Simulation summary

Calculations on the point defect Sb_Ge in ordered LiSn0.5Ge0.5S2 in #8 (1/4 substitution) with HSE yield a calculated energy separation between the highest filled and lowest empty states of 0.856 eV, a cell spin magnetic moment of 1 Bohr magnetons and a largest on-site spin moment of 0.238 Bohr magnetons.